Relaxed structures from a DFT study of C at the Σ13 (510)[001] symmetric tilt grain boundary in bcc W

They can include metastable forms and reference structures, such as a clean host or a free molecule. Learned potentials proposed many of the starting structures, and made any amorphous part.

A periodic cell (1 C and 126 W atoms), relaxed in r2SCAN with the first 18 atoms held:
127
Lattice="4.7535 8.0794 0 -4.7535 8.0794 0 0 0 26.6364" pbc="T T T"
W -0.792 2.791 0
W -0.792 6.003 0
W 2.376 6.003 0
W -2.376 10.87 0
W 0.792 10.87 0
W 0.792 14.082 0
W -2.376 7.832 1.284
W 0.792 7.831 1.284
W 3.961 7.832 1.284
W -2.376 4.611 1.627
W 0.792 4.61 1.627
W -0.792 12.69 1.627
W -2.376 4.611 25.009
W 0.792 4.61 25.009
W -0.792 12.69 25.009
W -2.376 7.832 25.352
W 0.792 7.831 25.352
W 3.961 7.832 25.352
W 0.791 1.623 2.249
W -0.793 9.703 2.247
W 2.375 9.703 2.246
W -0.792 6.506 3.001
W 2.376 6.506 3.001
W 0.792 14.585 3
W -0.792 3.418 3.504
W -2.377 11.497 3.504
W 0.792 11.496 3.505
W -2.377 8.411 4.209
W 0.792 8.411 4.21
W 3.961 8.411 4.209
W -2.377 5.271 4.792
W 0.792 5.27 4.79
W -0.792 13.35 4.791
W 0.791 2.181 5.393
W -0.793 10.261 5.392
W 2.375 10.261 5.392
W -3.962 7.143 6.04
W -0.792 7.143 6.042
W 2.375 7.143 6.042
W -0.793 4.036 6.652
W -2.377 12.116 6.652
W 0.792 12.116 6.653
W -2.377 9.011 7.269
W 0.793 9.01 7.269
W 3.962 9.011 7.268
W -2.377 5.893 7.912
W 0.793 5.891 7.909
W -0.792 13.973 7.912
W 0.791 2.803 8.514
W -0.793 10.882 8.514
W 2.376 10.883 8.514
W -3.962 7.744 9.1
W -0.794 7.745 9.105
W 2.378 7.745 9.106
W -0.796 4.654 9.798
W 2.381 4.653 9.797
W 0.793 12.733 9.801
W -0.79 1.573 10.312
W 0.792 9.647 10.312
W -2.38 9.652 10.313
W 0.793 6.438 11.029
W -2.377 6.458 11.053
W -0.792 14.537 11.053
W 0.794 3.474 11.678
W -0.793 11.545 11.675
W 2.38 11.545 11.676
W -3.965 8.333 12.033
W -0.771 8.312 12.038
W 2.352 8.313 12.037
W -0.799 2.086 13.318
W -0.785 5.371 13.327
W 2.369 5.368 13.317
C 0.794 6.996 13.318
W -2.369 10.165 13.318
W 0.793 10.213 13.318
W 0.791 13.368 13.32
W -3.956 8.335 14.603
W -0.767 8.315 14.599
W 2.357 8.313 14.598
W 0.795 3.474 14.958
W -0.792 11.544 14.96
W 2.382 11.543 14.961
W 0.797 6.44 15.607
W -2.372 6.459 15.582
W -0.786 14.539 15.581
W -0.787 1.572 16.324
W 0.795 9.647 16.325
W -2.377 9.653 16.324
W -0.795 4.654 16.838
W 2.383 4.654 16.838
W 0.794 12.733 16.834
W -3.959 7.743 17.536
W -0.792 7.745 17.531
W 2.381 7.745 17.531
W 0.793 2.803 18.122
W -0.791 10.883 18.122
W 2.378 10.883 18.122
W -2.374 5.893 18.724
W 0.795 5.891 18.726
W -0.789 13.972 18.724
W -2.375 9.011 19.368
W 0.794 9.01 19.367
W 3.964 9.011 19.368
W -0.791 4.036 19.984
W -2.375 12.116 19.984
W 0.794 12.117 19.983
W -3.96 7.143 20.596
W -0.791 7.143 20.594
W 2.377 7.143 20.594
W 0.793 2.182 21.243
W -0.792 10.261 21.244
W 2.377 10.261 21.244
W -2.375 5.27 21.845
W 0.794 5.27 21.846
W -0.791 13.35 21.845
W -2.376 8.411 22.427
W 0.793 8.411 22.426
W 3.962 8.411 22.427
W -0.791 3.417 23.132
W -2.375 11.496 23.132
W 0.793 11.496 23.131
W -0.791 6.506 23.636
W 2.378 6.506 23.636
W 0.793 14.584 23.636
W 0.791 1.623 24.389
W -0.794 9.702 24.391
W 2.375 9.702 24.391

A periodic cell (1 C and 126 W atoms), relaxed in r2SCAN with the first 18 atoms held:
127
Lattice="4.7535 8.0794 0 -4.7535 8.0794 0 0 0 26.6364" pbc="T T T"
W -0.792 2.791 0
W -0.792 6.003 0
W 2.376 6.003 0
W -2.376 10.87 0
W 0.792 10.87 0
W 0.792 14.082 0
W -2.376 7.832 1.284
W 0.792 7.831 1.284
W 3.961 7.832 1.284
W -2.376 4.611 1.627
W 0.792 4.61 1.627
W -0.792 12.69 1.627
W -2.376 4.611 25.009
W 0.792 4.61 25.009
W -0.792 12.69 25.009
W -2.376 7.832 25.352
W 0.792 7.831 25.352
W 3.961 7.832 25.352
W 0.791 1.623 2.241
W -0.794 9.702 2.242
W 2.375 9.702 2.24
W -0.793 6.503 2.994
W 2.377 6.504 2.994
W 0.791 14.584 2.993
W -0.793 3.413 3.491
W -2.377 11.495 3.497
W 0.791 11.495 3.497
W -2.377 8.409 4.2
W 0.791 8.409 4.2
W 3.961 8.408 4.202
W -2.379 5.267 4.779
W 0.793 5.267 4.779
W -0.793 13.348 4.783
W 0.792 2.175 5.38
W -0.794 10.255 5.384
W 2.374 10.254 5.38
W -3.968 7.14 6.028
W -0.794 7.139 6.024
W 2.38 7.14 6.028
W -0.794 4.022 6.611
W -2.374 12.109 6.639
W 0.787 12.109 6.639
W -2.375 9.004 7.259
W 0.789 9.004 7.26
W 3.96 9.002 7.257
W -2.391 5.895 7.879
W 0.804 5.895 7.879
W -0.793 13.97 7.907
W 0.803 2.779 8.492
W -0.794 10.873 8.513
W 2.363 10.858 8.492
W -3.964 7.738 9.098
W -0.794 7.734 9.083
W 2.376 7.739 9.098
W -0.793 4.611 9.603
W 2.38 4.65 9.787
W 0.787 12.729 9.788
W -0.794 1.562 10.311
W -2.376 9.643 10.313
W 0.788 9.643 10.314
W -2.35 6.441 11.042
W 0.764 6.442 11.043
W -0.793 14.546 11.062
C -0.793 5.024 11.646
W 0.773 3.496 11.677
W -0.793 11.557 11.691
W 2.395 11.575 11.675
W -3.949 8.328 12.046
W 2.358 8.329 12.047
W -0.798 8.373 12.043
W -0.791 2.072 13.341
W 2.41 5.346 13.342
W -2.38 10.178 13.334
W 0.798 10.179 13.334
W 0.758 13.427 13.35
W -0.794 5.368 13.654
W -3.967 8.348 14.616
W -0.785 8.35 14.62
W 2.392 8.348 14.617
W 0.8 3.489 14.975
W -0.788 11.561 14.968
W 2.377 11.568 14.977
W -2.382 6.5 15.641
W 0.81 6.499 15.64
W -0.786 14.557 15.607
W -0.789 1.589 16.346
W -2.374 9.669 16.341
W 0.796 9.669 16.341
W -0.789 4.676 16.867
W 2.383 4.673 16.854
W 0.792 12.752 16.854
W -3.961 7.762 17.558
W -0.789 7.766 17.564
W 2.383 7.761 17.558
W 0.795 2.821 18.136
W -0.79 10.896 18.137
W 2.378 10.9 18.136
W -2.375 5.908 18.748
W 0.798 5.907 18.748
W -0.788 13.986 18.744
W -2.375 9.028 19.384
W 0.796 9.028 19.384
W 3.964 9.027 19.384
W -0.79 4.049 20.001
W 2.379 4.05 19.995
W 0.794 12.129 19.996
W -3.96 7.154 20.61
W -0.79 7.154 20.611
W 2.379 7.154 20.61
W 0.793 2.192 21.256
W -0.792 10.271 21.256
W 2.377 10.272 21.255
W -2.375 5.278 21.857
W 0.794 5.278 21.857
W -0.79 13.358 21.857
W -2.376 8.419 22.436
W 0.793 8.419 22.436
W 3.962 8.42 22.437
W -0.791 3.422 23.14
W -2.375 11.501 23.14
W 0.794 11.501 23.139
W -0.791 6.51 23.642
W 2.378 6.51 23.642
W 0.793 14.589 23.642
W 0.791 1.625 24.398
W -0.794 9.705 24.397
W 2.375 9.704 24.397

A periodic cell (1 C and 126 W atoms), relaxed in r2SCAN with the first 18 atoms held:
127
Lattice="4.7535 8.0794 0 -4.7535 8.0794 0 0 0 26.6364" pbc="T T T"
W -0.792 2.791 0
W -0.792 6.003 0
W 2.376 6.003 0
W -2.376 10.87 0
W 0.792 10.87 0
W 0.792 14.082 0
W -2.376 7.832 1.284
W 0.792 7.831 1.284
W 3.961 7.832 1.284
W -2.376 4.611 1.627
W 0.792 4.61 1.627
W -0.792 12.69 1.627
W -2.376 4.611 25.009
W 0.792 4.61 25.009
W -0.792 12.69 25.009
W -2.376 7.832 25.352
W 0.792 7.831 25.352
W 3.961 7.832 25.352
W 0.791 1.631 2.245
W -0.794 9.71 2.243
W 2.375 9.71 2.245
W -0.794 6.521 2.999
W 2.376 6.52 2.998
W 0.791 14.599 2.998
W -0.793 3.435 3.499
W -2.378 11.513 3.502
W 0.792 11.514 3.502
W -2.377 8.435 4.205
W 0.791 8.435 4.205
W 3.961 8.435 4.207
W -2.378 5.299 4.789
W 0.792 5.299 4.788
W -0.793 13.378 4.789
W 0.79 2.213 5.387
W -0.794 10.293 5.389
W 2.376 10.292 5.387
W -3.962 7.176 6.037
W -0.793 7.177 6.039
W 2.375 7.176 6.036
W -0.793 4.079 6.641
W 2.375 4.08 6.644
W 0.792 12.159 6.645
W 3.961 9.049 7.261
W -2.379 9.053 7.256
W 0.794 9.054 7.256
W -2.379 5.941 7.918
W 0.795 5.942 7.917
W -0.793 14.014 7.917
W 0.778 2.862 8.496
W -0.794 10.948 8.499
W 2.389 10.941 8.496
W -3.969 7.787 9.09
W -0.794 7.797 9.092
W 2.382 7.787 9.09
W -0.792 4.697 9.775
W 2.374 4.707 9.807
W 0.794 12.787 9.808
W -2.431 9.751 10.249
W 0.844 9.751 10.248
W -0.793 1.621 10.314
W -2.336 6.502 11.101
W 0.752 6.5 11.101
W -0.792 14.598 11.058
W 0.789 3.519 11.705
W -0.792 11.648 11.713
W 2.381 11.6 11.706
W -0.793 8.674 11.874
W -3.945 8.38 12.021
W 2.354 8.381 12.02
C -0.792 6.877 12.655
W -0.793 2.066 13.341
W 2.382 5.284 13.329
W -2.39 10.167 13.334
W 0.805 10.167 13.334
W 0.784 13.366 13.332
W -0.794 5.166 13.558
W -0.791 8.167 14.501
W -3.968 8.268 14.596
W 2.39 8.267 14.594
W 0.815 3.388 15.013
W -0.791 11.501 14.971
W 2.358 11.466 15.015
W -2.392 6.402 15.63
W 0.814 6.402 15.629
W -0.789 14.487 15.592
W -0.791 1.508 16.337
W -2.36 9.579 16.306
W 0.778 9.578 16.305
W -0.791 4.595 16.859
W 2.385 4.608 16.856
W 0.786 12.686 16.857
W -3.96 7.701 17.543
W -0.791 7.695 17.523
W 2.379 7.702 17.542
W 0.797 2.751 18.131
W -0.792 10.83 18.121
W 2.373 10.831 18.131
W -2.375 5.849 18.738
W 0.795 5.849 18.738
W -0.79 13.932 18.735
W -2.374 8.972 19.369
W 0.793 8.972 19.368
W 3.963 8.973 19.375
W -0.791 3.999 19.992
W -2.375 12.08 19.988
W 0.792 12.079 19.989
W -3.96 7.112 20.602
W -0.792 7.111 20.597
W 2.377 7.112 20.602
W -0.793 10.232 21.248
W 0.794 2.153 21.25
W 2.375 10.233 21.25
W -0.791 13.326 21.85
W -2.375 5.246 21.851
W 0.793 5.247 21.851
W -2.376 8.39 22.43
W 0.792 8.39 22.43
W 3.962 8.39 22.431
W -0.791 3.403 23.137
W -2.375 11.482 23.135
W 0.793 11.482 23.136
W -0.791 6.494 23.638
W 2.378 6.493 23.639
W 0.794 14.573 23.639
W 0.791 1.618 24.394
W -0.793 9.696 24.391
W 2.375 9.697 24.393

A periodic cell (1 C and 126 W atoms), relaxed in r2SCAN with the first 18 atoms held:
127
Lattice="4.7535 8.0794 0 -4.7535 8.0794 0 0 0 26.6364" pbc="T T T"
W -0.792 2.791 0
W -0.792 6.003 0
W 2.376 6.003 0
W -2.376 10.87 0
W 0.792 10.87 0
W 0.792 14.082 0
W -2.376 7.832 1.284
W 0.792 7.831 1.284
W 3.961 7.832 1.284
W -2.376 4.611 1.627
W 0.792 4.61 1.627
W -0.792 12.69 1.627
W -2.376 4.611 25.009
W 0.792 4.61 25.009
W -0.792 12.69 25.009
W -2.376 7.832 25.352
W 0.792 7.831 25.352
W 3.961 7.832 25.352
W 0.791 1.624 2.243
W -0.794 9.704 2.244
W 2.375 9.704 2.243
W -0.792 6.506 2.997
W 2.376 6.506 2.997
W 0.793 14.586 2.996
W -0.792 3.419 3.501
W -2.378 11.498 3.501
W 0.792 11.497 3.501
W -2.377 8.414 4.205
W 0.792 8.412 4.205
W 3.96 8.413 4.205
W -2.377 5.271 4.784
W 0.792 5.271 4.789
W -0.794 13.35 4.784
W 0.791 2.184 5.39
W -0.794 10.262 5.386
W 2.376 10.262 5.386
W -3.962 7.145 6.03
W -0.792 7.145 6.034
W 2.376 7.145 6.034
W -0.792 4.039 6.647
W 2.376 4.039 6.647
W 0.792 12.116 6.644
W -2.377 9.016 7.261
W 0.792 9.011 7.262
W 3.961 9.016 7.261
W -2.376 5.896 7.891
W 0.792 5.895 7.915
W -0.793 13.976 7.891
W 0.791 2.809 8.519
W -0.794 10.88 8.502
W 2.377 10.88 8.502
W -0.789 7.746 9.092
W 2.372 7.747 9.092
W -3.962 7.753 9.077
W -0.801 4.66 9.788
W 2.385 4.66 9.787
W 0.792 12.73 9.775
W -0.792 1.574 10.306
W 0.791 9.64 10.306
W -2.378 9.653 10.307
W -2.394 6.476 10.997
W -0.775 14.556 10.996
W 0.792 6.437 11.089
W -0.783 11.528 11.649
W 2.368 11.528 11.649
W 0.793 3.527 11.727
W -3.964 8.35 12.03
W -0.807 8.327 12.03
W 2.387 8.327 12.03
W -0.806 2.095 13.318
C 0.794 5.272 13.319
W -1.192 5.444 13.322
W 2.778 5.446 13.319
W -2.362 10.175 13.317
W 0.793 10.158 13.318
W 0.792 13.455 13.322
W -0.802 8.328 14.606
W 2.392 8.328 14.605
W -3.958 8.352 14.607
W 0.795 3.527 14.909
W -0.781 11.528 14.987
W 2.37 11.527 14.987
W 0.796 6.44 15.546
W -2.39 6.478 15.64
W -0.771 14.558 15.639
W -0.789 1.574 16.33
W 0.795 9.64 16.33
W -2.375 9.654 16.33
W -0.798 4.661 16.848
W 2.387 4.661 16.848
W 0.794 12.73 16.861
W -0.786 7.747 17.545
W 2.375 7.747 17.545
W -3.959 7.753 17.56
W 0.793 2.81 18.116
W -0.792 10.881 18.133
W 2.379 10.881 18.134
W -2.373 5.897 18.745
W 0.795 5.895 18.721
W -0.791 13.976 18.745
W -2.375 9.017 19.375
W 0.794 9.01 19.374
W 3.963 9.017 19.375
W -0.79 4.04 19.989
W -2.376 12.119 19.989
W 0.794 12.116 19.992
W -3.96 7.145 20.606
W -0.791 7.145 20.603
W 2.377 7.145 20.603
W 0.792 2.185 21.246
W -0.792 10.263 21.25
W 2.377 10.263 21.25
W 0.794 5.272 21.847
W -2.375 5.271 21.853
W -0.792 13.35 21.853
W -2.375 8.414 22.431
W 0.794 8.413 22.431
W 3.962 8.414 22.431
W -0.791 3.418 23.135
W -2.376 11.498 23.135
W 0.793 11.497 23.136
W -0.79 6.506 23.639
W 2.377 6.506 23.639
W 0.794 14.586 23.64
W 0.791 1.623 24.393
W -0.794 9.703 24.394
W 2.375 9.703 24.394

A periodic cell (1 C and 126 W atoms), relaxed in r2SCAN with the first 18 atoms held:
127
Lattice="4.7535 8.0794 0 -4.7535 8.0794 0 0 0 26.6364" pbc="T T T"
W -0.792 2.791 0
W -0.792 6.003 0
W 2.376 6.003 0
W -2.376 10.87 0
W 0.792 10.87 0
W 0.792 14.082 0
W -2.376 7.832 1.284
W 0.792 7.831 1.284
W 3.961 7.832 1.284
W -2.376 4.611 1.627
W 0.792 4.61 1.627
W -0.792 12.69 1.627
W -2.376 4.611 25.009
W 0.792 4.61 25.009
W -0.792 12.69 25.009
W -2.376 7.832 25.352
W 0.792 7.831 25.352
W 3.961 7.832 25.352
W 0.791 1.625 2.245
W -0.794 9.704 2.244
W 2.375 9.704 2.245
W -0.792 6.508 2.998
W 2.377 6.508 2.997
W 0.792 14.588 2.997
W -0.793 3.42 3.5
W -2.377 11.499 3.503
W 0.792 11.499 3.503
W -2.378 8.416 4.206
W 0.793 8.416 4.205
W 3.961 8.416 4.206
W -2.377 5.274 4.785
W 0.793 5.274 4.784
W -0.792 13.354 4.787
W 0.79 2.188 5.391
W -0.793 10.267 5.388
W 2.376 10.267 5.391
W -3.963 7.148 6.032
W 2.378 7.148 6.032
W -0.793 7.151 6.03
W -0.793 4.041 6.641
W 2.377 4.042 6.65
W 0.791 12.121 6.65
W -2.377 9.021 7.261
W 0.792 9.021 7.261
W 3.961 9.021 7.265
W -2.379 5.898 7.892
W 0.794 5.898 7.891
W -0.792 13.977 7.901
W 0.792 2.808 8.521
W -0.793 10.894 8.513
W 2.376 10.887 8.521
W -3.963 7.751 9.081
W -0.793 7.76 9.079
W 2.377 7.751 9.082
W -0.792 4.668 9.755
W 2.375 4.661 9.798
W 0.794 12.74 9.798
W -0.793 1.566 10.324
W -2.381 9.668 10.305
W 0.796 9.668 10.304
W -2.368 6.461 10.999
W 0.783 6.461 10.998
W -0.792 14.529 11.034
W 0.749 3.507 11.738
W -0.791 11.555 11.687
W 2.423 11.585 11.736
W -3.926 8.278 12.013
W -0.795 8.344 12.009
W 2.338 8.277 12.015
W -0.791 1.795 13.318
C -0.791 3.841 13.318
W 2.397 5.343 13.32
W -0.795 5.821 13.319
W -2.375 10.163 13.318
W 0.793 10.162 13.317
W 0.772 13.421 13.327
W -3.92 8.28 14.621
W -0.787 8.345 14.625
W 2.344 8.279 14.621
W 0.752 3.505 14.9
W -0.788 11.553 14.95
W 2.425 11.584 14.899
W -2.362 6.463 15.638
W 0.787 6.463 15.637
W -0.787 14.531 15.602
W -0.789 1.566 16.312
W -2.378 9.668 16.332
W 0.799 9.668 16.332
W 2.377 4.661 16.837
W 0.797 12.74 16.837
W -0.789 4.668 16.881
W -3.959 7.751 17.555
W -0.79 7.76 17.557
W 2.381 7.751 17.555
W 0.794 2.808 18.115
W -0.79 10.895 18.123
W 2.379 10.888 18.114
W -2.376 5.898 18.744
W 0.797 5.897 18.744
W -0.789 13.977 18.735
W -2.375 9.021 19.375
W 0.795 9.02 19.375
W 3.964 9.021 19.371
W -0.79 4.041 19.995
W -2.374 12.121 19.986
W 0.794 12.121 19.987
W -3.961 7.148 20.604
W 2.38 7.148 20.604
W -0.79 7.151 20.606
W 0.792 2.188 21.245
W -0.792 10.268 21.248
W 2.378 10.267 21.245
W -0.79 13.354 21.85
W -2.375 5.274 21.852
W 0.794 5.274 21.852
W -2.376 8.416 22.43
W 0.794 8.416 22.431
W 3.962 8.417 22.43
W -0.791 3.42 23.136
W -2.375 11.499 23.133
W 0.794 11.499 23.134
W -0.791 6.509 23.638
W 2.378 6.508 23.64
W 0.793 14.588 23.639
W 0.791 1.624 24.392
W -0.794 9.704 24.393
W 2.375 9.703 24.392

A periodic cell (1 C and 126 W atoms), relaxed in r2SCAN with the first 18 atoms held:
127
Lattice="4.7535 8.0794 0 -4.7535 8.0794 0 0 0 26.6364" pbc="T T T"
W -0.792 2.791 0
W -0.792 6.003 0
W 2.376 6.003 0
W -2.376 10.87 0
W 0.792 10.87 0
W 0.792 14.082 0
W -2.376 7.832 1.284
W 0.792 7.831 1.284
W 3.961 7.832 1.284
W -2.376 4.611 1.627
W 0.792 4.61 1.627
W -0.792 12.69 1.627
W -2.376 4.611 25.009
W 0.792 4.61 25.009
W -0.792 12.69 25.009
W -2.376 7.832 25.352
W 0.792 7.831 25.352
W 3.961 7.832 25.352
W 0.791 1.623 2.241
W -0.794 9.702 2.243
W 2.376 9.702 2.243
W -0.793 6.505 2.994
W 2.376 6.505 2.994
W 0.792 14.585 2.999
W -0.794 3.415 3.497
W -2.378 11.495 3.497
W 0.791 11.495 3.498
W -2.379 8.411 4.207
W 0.791 8.41 4.203
W 3.961 8.411 4.207
W -2.379 5.267 4.78
W 0.791 5.268 4.78
W -0.792 13.346 4.779
W 0.79 2.177 5.388
W -0.795 10.257 5.386
W 2.375 10.257 5.386
W -3.964 7.143 6.041
W -0.797 7.144 6.026
W 2.376 7.143 6.026
W -0.796 4.029 6.63
W -2.377 12.108 6.629
W 0.79 12.108 6.637
W -2.382 9.006 7.278
W 0.79 9.012 7.261
W 3.963 9.006 7.277
W -2.383 5.885 7.88
W 0.79 5.898 7.872
W -0.791 13.964 7.88
W 0.788 2.806 8.49
W -0.794 10.869 8.507
W 2.372 10.87 8.507
W -3.965 7.723 9.128
W -0.799 7.748 9.075
W 2.376 7.749 9.075
W -0.797 4.634 9.721
W 2.377 4.634 9.718
W 0.79 12.707 9.763
W 0.788 9.642 10.319
W -0.758 1.561 10.361
W -2.418 9.642 10.361
W -2.332 6.38 10.992
W 0.787 6.468 10.963
W -0.847 14.456 10.99
W -0.793 11.571 11.696
W 2.377 11.572 11.696
C 0.792 1.844 11.805
W 0.793 3.857 11.788
W -0.78 8.275 12.031
W 2.349 8.274 12.032
W -3.974 7.916 12.201
W -0.766 2.075 13.301
W -2.401 10.151 13.301
W 0.793 10.154 13.317
W 0.793 13.409 13.421
W -0.825 5.356 13.491
W 2.409 5.357 13.492
W -0.805 8.356 14.608
W 2.406 8.358 14.608
W -3.953 8.356 14.681
W 0.798 3.48 14.99
W -0.791 11.547 14.965
W 2.386 11.547 14.965
W -2.37 6.47 15.613
W 0.8 6.491 15.6
W -0.784 14.549 15.611
W -0.795 1.595 16.343
W -2.363 9.674 16.343
W 0.797 9.659 16.332
W -0.787 4.673 16.849
W 2.38 4.673 16.849
W 0.796 12.743 16.848
W -3.957 7.754 17.562
W -0.785 7.757 17.551
W 2.38 7.756 17.55
W 0.795 2.818 18.136
W -0.787 10.893 18.132
W 2.378 10.893 18.132
W -2.372 5.901 18.738
W 0.796 5.903 18.737
W -0.789 13.98 18.738
W -2.372 9.022 19.38
W 0.796 9.021 19.378
W 3.964 9.022 19.38
W -0.789 4.046 19.994
W 2.38 4.046 19.994
W 0.796 12.125 19.993
W -3.959 7.15 20.608
W -0.789 7.15 20.606
W 2.379 7.15 20.606
W 0.793 2.189 21.252
W -0.79 10.268 21.252
W 2.378 10.268 21.252
W -2.374 5.276 21.854
W 0.795 5.276 21.853
W -0.79 13.356 21.854
W -2.375 8.417 22.433
W 0.794 8.416 22.433
W 3.963 8.417 22.433
W -0.791 3.421 23.137
W -2.375 11.501 23.137
W 0.794 11.5 23.137
W -0.791 6.509 23.641
W 2.378 6.51 23.64
W 0.794 14.588 23.64
W 0.792 1.624 24.392
W -0.793 9.704 24.394
W 2.376 9.704 24.395

A periodic cell (1 C and 125 W atoms), relaxed in r2SCAN with the first 18 atoms held:
126
Lattice="4.7535 8.0794 0 -4.7535 8.0794 0 0 0 26.6364" pbc="T T T"
W -0.792 2.791 0
W -0.792 6.003 0
W 2.376 6.003 0
W -2.376 10.87 0
W 0.792 10.87 0
W 0.792 14.082 0
W -2.376 7.832 1.284
W 0.792 7.831 1.284
W 3.961 7.832 1.284
W -2.376 4.611 1.627
W 0.792 4.61 1.627
W -0.792 12.69 1.627
W -2.376 4.611 25.009
W 0.792 4.61 25.009
W -0.792 12.69 25.009
W -2.376 7.832 25.352
W 0.792 7.831 25.352
W 3.961 7.832 25.352
W 0.791 1.626 2.261
W -0.794 9.707 2.26
W 2.375 9.707 2.26
W -0.793 6.516 3.006
W 2.376 6.515 3.006
W 0.792 14.593 3.006
W -0.793 3.428 3.514
W -2.378 11.508 3.515
W 0.791 11.507 3.517
W -2.38 8.426 4.22
W 0.791 8.427 4.218
W 3.961 8.426 4.22
W -2.377 5.286 4.802
W 0.791 5.289 4.805
W -0.794 13.365 4.802
W 0.79 2.199 5.408
W -0.793 10.277 5.412
W 2.373 10.278 5.412
W -3.963 7.158 6.054
W -0.793 7.164 6.051
W 2.375 7.163 6.051
W -0.789 4.059 6.667
W 2.369 4.058 6.667
W 0.79 12.14 6.67
W -2.378 9.035 7.286
W 0.79 9.035 7.28
W 3.96 9.035 7.285
W -2.37 5.921 7.928
W 0.791 5.932 7.933
W -0.803 14 7.928
W 0.79 2.837 8.539
W -0.809 10.924 8.533
W 2.389 10.924 8.533
W -3.964 7.77 9.104
W -0.799 7.787 9.135
W 2.379 7.788 9.134
W -0.755 4.719 9.839
W 2.336 4.719 9.841
W 0.79 12.747 9.8
W -0.799 1.58 10.331
W -2.377 9.659 10.332
W 0.789 9.676 10.304
W -2.405 6.432 11.043
W -0.771 14.509 11.041
W 0.79 3.495 11.683
W -0.804 11.54 11.669
W 2.386 11.541 11.669
W -0.644 8.081 11.974
W 2.22 8.079 11.973
W -3.969 8.305 12.033
W -0.816 2.033 13.284
W -0.754 5.343 13.339
W 2.337 5.342 13.334
C 0.791 6.887 13.253
W -2.354 10.11 13.283
W 0.792 10.177 13.276
W 0.79 13.323 13.347
W -0.776 8.294 14.519
W 2.363 8.293 14.518
W -3.959 8.309 14.592
W 0.793 3.438 14.941
W -0.792 11.502 14.932
W 2.378 11.502 14.932
W -2.372 6.433 15.554
W 0.794 6.44 15.6
W -0.793 14.512 15.552
W -0.796 1.542 16.298
W -2.371 9.622 16.299
W 0.793 9.615 16.29
W -0.795 4.625 16.811
W 2.38 4.626 16.811
W 0.792 12.707 16.81
W -3.96 7.72 17.514
W -0.794 7.723 17.503
W 2.38 7.724 17.503
W 0.792 2.779 18.101
W -0.791 10.86 18.1
W 2.376 10.86 18.1
W -2.375 5.873 18.704
W 0.794 5.87 18.711
W -0.792 13.952 18.704
W 0.793 8.99 19.347
W -2.376 8.992 19.351
W 3.962 8.992 19.35
W -0.793 4.02 19.967
W -2.376 12.1 19.967
W 0.793 12.1 19.966
W -3.961 7.129 20.581
W -0.792 7.129 20.578
W 2.377 7.128 20.578
W 0.792 2.17 21.23
W -0.793 10.249 21.23
W 2.376 10.248 21.231
W -2.376 5.26 21.834
W 0.793 5.26 21.835
W -0.792 13.339 21.834
W -2.376 8.401 22.417
W 0.793 8.401 22.416
W 3.961 8.4 22.416
W -0.792 3.411 23.123
W -2.376 11.491 23.123
W 0.793 11.491 23.122
W -0.792 6.5 23.629
W 2.377 6.501 23.629
W 0.793 14.58 23.631
W 0.791 1.62 24.38
W -0.793 9.699 24.381
W 2.374 9.699 24.381

A slab (126 W atoms), relaxed in r2SCAN with the first 18 atoms held:
126
Lattice="4.7535 8.0794 0 -4.7535 8.0794 0 0 0 38.36" pbc="T T F"
W -2.378 4.613 16.933
W 0.791 4.612 16.933
W -0.793 12.692 16.933
W -2.378 7.829 17.267
W 0.791 7.829 17.267
W 3.96 7.829 17.267
W -0.793 2.789 18.548
W -2.378 10.869 18.548
W 0.791 10.868 18.548
W -0.793 6.005 18.559
W 2.376 6.005 18.559
W 0.791 14.084 18.559
W -2.378 7.836 19.839
W 0.791 7.837 19.839
W 3.96 7.836 19.839
W -2.378 4.613 20.189
W 0.791 4.613 20.189
W -0.793 12.692 20.189
W -3.964 8.313 6.499
W -0.792 8.308 6.498
W 2.376 8.31 6.499
W 0.793 3.405 7.111
W -0.801 11.506 7.113
W 2.382 11.49 7.111
W -2.377 6.567 7.538
W 0.791 6.566 7.539
W -0.793 14.643 7.54
W -0.793 1.568 8.141
W -2.376 9.648 8.139
W 0.79 9.649 8.137
W -0.793 4.652 8.765
W 2.375 4.653 8.767
W 0.792 12.731 8.765
W -3.962 7.747 9.424
W -0.792 7.748 9.423
W 2.375 7.748 9.423
W 0.791 2.786 10.077
W -0.793 10.866 10.077
W 2.376 10.866 10.077
W -2.377 5.888 10.657
W 0.791 5.888 10.658
W -0.793 13.968 10.657
W -2.377 9.007 11.259
W 0.791 9.008 11.259
W 3.96 9.008 11.259
W -0.793 4.031 11.901
W -2.378 12.111 11.901
W 0.791 12.111 11.901
W -3.962 7.144 12.509
W -0.793 7.144 12.509
W 2.376 7.145 12.509
W 0.791 2.178 13.172
W -0.793 10.258 13.172
W 2.376 10.258 13.172
W -2.378 5.27 13.764
W 0.791 5.27 13.764
W -0.793 13.35 13.764
W -2.378 8.411 14.335
W 0.791 8.411 14.335
W 3.96 8.411 14.335
W -0.793 3.418 15.049
W -2.378 11.497 15.049
W 0.791 11.497 15.049
W -0.793 6.502 15.552
W 2.376 6.503 15.552
W 0.791 14.582 15.552
W 0.791 1.623 16.31
W -0.793 9.703 16.31
W 2.376 9.703 16.31
W 0.791 1.625 20.813
W -0.793 9.704 20.813
W 2.376 9.704 20.813
W -0.793 6.516 21.561
W 2.375 6.517 21.561
W 0.791 14.596 21.561
W -0.793 3.426 22.066
W -2.378 11.505 22.066
W 0.791 11.505 22.066
W -2.378 8.418 22.773
W 0.791 8.418 22.773
W 3.96 8.418 22.773
W -2.378 5.281 23.352
W 0.791 5.28 23.352
W -0.794 13.36 23.353
W 0.791 2.19 23.962
W -0.794 10.269 23.962
W 2.375 10.269 23.962
W -3.963 7.157 24.611
W -0.794 7.157 24.611
W 2.375 7.157 24.611
W -0.794 4.041 25.202
W 2.375 4.041 25.202
W 0.791 12.121 25.202
W -2.378 9.022 25.841
W 0.791 9.022 25.842
W 3.959 9.022 25.842
W -2.378 5.91 26.463
W 0.791 5.91 26.463
W -0.794 13.989 26.463
W 0.79 2.801 27.088
W -0.794 10.881 27.088
W 2.375 10.881 27.088
W -3.963 7.768 27.706
W -0.794 7.768 27.705
W 2.375 7.768 27.704
W -0.794 4.664 28.288
W 2.375 4.663 28.287
W 0.79 12.743 28.288
W -0.795 1.546 28.935
W -2.378 9.625 28.935
W 0.791 9.626 28.935
W -2.379 6.529 29.597
W 0.791 6.53 29.596
W -0.794 14.609 29.598
W 0.789 3.442 30.212
W -0.793 11.523 30.214
W 2.375 11.524 30.215
W -3.963 8.445 30.82
W -0.794 8.444 30.819
W 2.375 8.446 30.82
W -0.787 5.291 31.249
W 0.788 13.375 31.249
W 2.368 5.278 31.251
W -0.795 2.112 31.859
W -2.377 10.195 31.858
W 0.79 10.189 31.859
